Calculated properties

According to r2SCAN+rVV10, Sr2AuP (space group P2_1/m) has an enthalpy of formation of -1.06 eV/atom.
At the r2SCAN+rVV10 level, BaSiSe3 (space group C2/m) shows an enthalpy of formation of -1.33 eV/atom.
At the r2SCAN meta-GGA level, Pb2MgTeO6 (space group Fm-3m) shows an enthalpy of formation of -1.61 eV/atom.
According to r2SCAN meta-GGA, ZnAl2Se3S (space group P1) has an enthalpy of formation of -1.04 eV/atom.
At the r2SCAN meta-GGA level, SrMg2FeH8 (space group P-3m1) shows an enthalpy of formation of -0.43 eV/atom.
According to r2SCAN meta-GGA, Cu2MgSn3S8 (space group R-3m) has an enthalpy of formation of -0.66 eV/atom.
At the r2SCAN+rVV10 level, MgSnAsP (space group Cc) shows an enthalpy of formation of -0.40 eV/atom.
At the r2SCAN+rVV10 level, CuC2S2O6F6 (copper(II) triflate) (space group P-1) shows an enthalpy of formation of -1.47 eV/atom.
According to r2SCAN+rVV10, PbIBr (space group Pnma) has an enthalpy of formation of -0.90 eV/atom.
According to r2SCAN+rVV10, ordered Mg0.2Cd0.8Se (space group R3m) has an enthalpy of formation of -0.87 eV/atom.
According to r2SCAN+rVV10, BaAl2Se4 (space group Cccm) has an enthalpy of formation of -1.52 eV/atom.
According to r2SCAN meta-GGA, TiW7 (space group Im-3m) has an enthalpy of formation of -0.06 eV/atom.
At the r2SCAN+U level, AgFeF4 (space group Cmcm) shows an enthalpy of formation of -2.16 eV/atom.
At the r2SCAN meta-GGA level, ordered Ba0.75Sr0.25SnO3 (space group Pmmm) shows an enthalpy of formation of -2.46 eV/atom.
At the r2SCAN meta-GGA level, YbMoO4Cl (space group P-1) shows an enthalpy of formation of -2.56 eV/atom.
At the r2SCAN meta-GGA level, SrBi2B4O10 (space group P-1) shows an enthalpy of formation of -2.38 eV/atom.